Simulation summary

formula	space group	system	functional	surface energy σ [J m⁻²]
FrGaP(1 0 0) slab	No. 71	5.8 Å film	DFT-r2SCAN	0.63